Computed values

r²SCAN+U predicts that triclinic K2Co(H2P2O7)2·2H2O (P-1) has an elastic constant (C11) of 67.5 GPa, an elastic constant (C12) of 10.3 GPa, an elastic constant (C13) of 5.1 GPa, an elastic constant (C22) of 55.0 GPa, an elastic constant (C23) of 16.2 GPa and an elastic constant (C33) of 54.5 GPa.
r2SCAN gives Fe6AlGe (P4/mmm) an interband ε2 (0.5 eV) of 48, an interband ε2 (0.75 eV) of 24, an interband ε2 (1 eV) of 17, an interband ε2 (1.25 eV) of 18, an interband ε2 (1.5 eV) of 19 and an interband ε2 (2 eV) of 18.